Simulation summary

Pd2IrNiGe2 [P-6m2, #187] / optB86b-vdW (remark: doubtful: it includes the strain energy of another functional's geometry) / formation energy from the elements: -0.3 eV per atom
β-NaFeO2-type MgSiN2 / mBJ / hole effective mass mh* harmonically averaged over directions: 1.671 mₑ